RbTl2InCl4 (rubidium thallium indium chloride) [#10] | r2SCAN+rVV10 | heat of formation -1.38 eV per atom
Rb3OF [#15] | r2SCAN+rVV10 | nearest-neighbour Rb–O distance 2.64 Å | nearest-neighbour Rb–F distance 2.70 Å
intermetallic Pd5PtCu4 [#123] | r2SCAN | resistivity–mean free path product along the worst axis 15.5 ×10⁻¹⁶ Ω m²
intermetallic W4Mo5 [#139] | r2SCAN | Mo–Mo nearest-neighbor distance 2.73 Å | nearest-neighbour W–Mo distance 2.73 Å